According to DFT-r2SCAN, orthorhombic IrLaS<sub>3</sub> in Cmcm, No. 63 has a volume of 19.5 Å³ per atom.